{"compound": "intermetallic YInBi2", "system": "(110) thin film, about 9 Å thick, with Lu for the outermost Y", "method": "MS0", "workfunction [eV]": 3.89}
{"compound": "cubic BZO", "system": "O-site P, 1 in 24", "method": "hybrid DFT (HSE06)", "theoretical largest gap near EF [eV]": 1.385, "theoretical HOMO-LUMO gap [eV]": 1.366, "net magnetic moment of the simulation cell (spin only) [μ_B]": 1, "largest single-site spin moment (m_max) [μ_B]": 0.330, "lab value": "undoped BaZrO3 (cubic perovskite, Pm-3m): band gap 5.3 eV"}
{"compound": "TmNiSb (thulium nickel antimonide)", "space_group": "F-43m", "method": "DFT (PBEsol)", "N(E) within ~0.4 eV of EF [states/eV per atom]": 2.524, "spin polarisation in the vicinity of the Fermi level [%]": -81.35, "largest single-site spin moment (m_max) [μ_B]": 1.519}
{"compound": "SrPb4Se5 (strontium lead selenide)", "space_group": "Immm", "method": "GLLB-SC", "hole conductivity effective mass (directional harmonic mean) [m_e]": 0.241}
{"compound": "Zn3SSeTe", "space_group": "Imm2", "method": "DFT (PBEsol)", "atomic volume [Å³/atom]": 23.0}
{"compound": "La6Sn3O2 (lanthanum tin oxide)", "space_group": "I4/mmm", "system": "(101) slab, 4.8 Å film", "method": "r2SCAN+D3(BJ)", "N(E) within ~0.2 eV of EF [states/eV per atom]": 0.998}
{"compound": "BaPdAs (barium palladium arsenide)", "system": "(11-20) thin film, about 9 Å thick, with Pt for the outermost Pd", "method": "rev-vdW-DF2", "N(E) within ~0.2 eV of EF [states/eV per atom]": 0.806}
{"compound": "In5NP2Sb2", "space_group": "R3m", "system": "(11-20) slab, 4.2 Å film", "method": "DFT (PBEsol)", "electron affinity (EA) [eV]": 3.76}